Simulation summary

With HSE06, we obtain for substitutional NO on the S site in a freestanding 2H-MoS2 monolayer (remark: the same atoms are lower as another defect; such sites, shapes and spins missed their lab check) a net spin moment (charge +1) of 0.0 μB, a net spin moment (charge 0) of 1 μB and a net spin moment (charge -1) of 0.0 μB.
With HSE06, we obtain for a Si-site vacancy near SiO2 on Si(001), model #3 (0.6 Å into the Si from interface 2, at a site bonded to 2 O + 2 Si) (remark: one site in one model) a net spin moment (charge state -1) of 1 μB, a shortest distance across the vacancy, O-Si (charge state -1) of 1.64 Å and a largest Hirshfeld spin of one atom, on Si (charge state -1) of 0.56 μB.